First-principles data

According to r2SCAN meta-GGA, AsCdSbSn (space group I2$_1$2$_1$2$_1$, orthorhombic) has a lattice parameter along the a axis of 6.317 Å, a lattice constant b of 6.385 Å, a cell parameter along the c axis of 12.52 Å, a D$_{calc}$ of 5.625 g/cm^3 and a ⟨d$_{NN}$⟩ of 2.703 Å.

According to r2SCAN meta-GGA, CdGeO$_4$Sn (space group Pmc2$_1$, orthorhombic) has a lattice parameter along the a axis of 3.173 Å, a lattice constant b of 9.360 Å, a cell parameter along the c axis of 6.177 Å, a D$_{calc}$ of 6.657 g/cm^3 and a ⟨d$_{NN}$⟩ of 2.043 Å.